First-principles data

Within TM, the Ni1 Pd1 Sb1 (110) surface in F-43m (6.2 Å thin film) (remark: doubtful: it includes the strain energy of another functional's geometry) is found to have a γ_surf of 1.41 J m⁻².

Within MACE-MPA-0 (machine-learned potential), the N1 O1 Zr3 (0001) surface in R-3 (20.8 Å thin film) is found to have a γ_surf of 1.44 J m⁻².

Within hybrid DFT (HSE06), the Ba1 Br2 Hg1 O2 Pb1 (010) surface in Cm (10.3 Å thin film) is found to have a γ_surf of 0.28 J m⁻².

Within DFT-PBEsol, the La1 O1 Sn1 (100) surface in P4/nmm (6.1 Å thin film) is found to have a γ_surf of 0.69 J m⁻².

the Pd2 Si2 Y1 (100) surface in I4/mmm (10.2 Å thin film) was studied in MS-PBEl (remark: doubtful: it includes the strain energy of another functional's geometry), where its γ_surf equals 1.62 J m⁻².

The (100) surface of Rh2Pd in I4/mmm (8.1 Å film) was studied in r2SCAN+SOC, where its γ_surf equals 2.28 J m⁻².

Within SevenNet-0 (machine-learned potential), the Al3 Ga3 Zn2 (010) surface in Immm (9.9 Å thin film) is found to have a γ_surf of 0.42 J m⁻².

Within hybrid DFT (HSE06), the (101) surface of AcZnAsO in P4/nmm (3.8 Å film) is found to have a γ_surf of 0.66 J m⁻².

Within PET-OMat-S (machine-learned potential), the Pt1 Rh2 Ru1 (100) surface in I4/mmm (7.6 Å thin film) is found to have a γ_surf of 2.52 J m⁻².

the Fe1 Ni8 Pt2 (100) surface in C2/m (6.2 Å thin film) was studied in MACE-MPA-0 (machine-learned potential), where its γ_surf equals 2.23 J m⁻².

Within DFT (r2SCAN), the potassium astatide (110) surface in Fm-3m (12.7 Å thin film) is found to have a γ_surf of 0.19 J m⁻².

Within PET-OMAD-S (machine-learned potential), the Cd5 S1 Se4 (100) surface in I-4 (9.5 Å thin film) is found to have a γ_surf of 0.62 J m⁻².

The (11-20) surface of VTa2NbC4 in R3m (7.7 Å film) was studied in PET-MAD-S 1.6 (machine-learned potential), where its γ_surf equals 3.52 J m⁻².

Within PET-OMat-S (machine-learned potential), the Mo1 Pt2 (001) surface in Immm (4.1 Å thin film) is found to have a γ_surf of 2.25 J m⁻².

Within DFT-PBEsol, the Li1 Na1 Te1 (100) surface in Pnma (11.4 Å thin film) is found to have a γ_surf of 0.59 J m⁻².

the La1 Sc5 Zn4 (110) surface in P4/mmm (9.4 Å thin film) was studied in BEEF-vdW (remark: doubtful: it includes the strain energy of another functional's geometry), where its γ_surf equals 1.18 J m⁻².